Simulation summary

tetragonal indium monotelluride [I4/mcm], (101) facet, t_film = 10.8 Å by WC => work function 4.23 eV
trigonal MgSi2SrZn2 [P-3m1], (11-20) facet, t_film = 6.3 Å by DFT-PBEsol => work function 4.10 eV
tetragonal MnPt7Si2 [I4/mmm], (100) facet, t_film = 5.9 Å by HSE12s (remark: not the ground state) => work function 5.12 eV
Au2Al [Pnma], (001) surface, 8.9 Å film by DFT-r2SCAN (remark: doubtful) => work function 4.70 eV
tetragonal NNiSiY [P4/nmm], (100) facet, t_film = 5.4 Å by r2SCAN+rVV10 => work function 3.52 eV
rhombohedral Au2SbSn [R3m], (11-20) facet, t_film = 6.2 Å by DFT-HSE06 => work function 4.53 eV
Y4PdNi [C2/c], (001) surface, 10.2 Å film by DFT-HSE06 => work function 2.99 eV
orthorhombic BNZr2 [Cmcm], (001) facet, t_film = 8.0 Å by DFT-PBEsol => work function 3.26 eV
monoclinic Ca3Ga3Ni2 [C2/m], (010) facet, t_film = 10.2 Å by DFT (LDA) => work function 3.16 eV
4H hexagonal silver, (11-20) facet, t_film = 7.2 Å by DFT (LDA) (remark: doubtful) => work function 4.60 eV [lab value: Ag (phase not stated): work function = 4.6 eV (polycrystal, Richardson value with fitted prefactor, thermionic emission)]
Pd3In [Pm-3m], (311) surface, 7.2 Å film by DFT-r2SCAN => work function 4.54 eV
AuCuPd2Sn4, (10-10) thin film, thickness: approx. 11 Å by DFT-HSE06 => work function 4.29 eV
monoclinic InPt2SbSr [P2_1/m], (010) facet, t_film = 9.0 Å by DFT-r2SCAN => work function 3.83 eV
monoclinic AuInNiSn [C2/m], (010) facet, t_film = 8.3 Å by vdW-DF-cx => work function 4.22 eV
orthorhombic Al2Ti [Pmmn], (010) facet, t_film = 5.6 Å by DFT (LDA) => work function 3.76 eV
monoclinic Ag6Pd2Pt [C2/m], (100) facet, t_film = 4.2 Å by DFT-HSE06 => work function 4.29 eV